r2SCAN ΔSCF gives a F dopant on a S site in 2H-MoS2 in P6_3/mmc (2H polytype, at the measured lattice, charge -1, atom: Mo with 5 S at 2.34 to 2.40 Å and 1 F at 2.88 Å, 2.9 Å from the defect) (remark: such values missed their lab check, which had only other elements) a Mo 3d binding energy shift with respect to the pristine bulk of -1.33 eV, an initial-state contribution to the Mo 3d core-level shift relative to the perfect crystal of -1.17 eV and a ΔE_B(Mo 3d) due to final-state effects (vs. the pristine host) of -0.16 eV.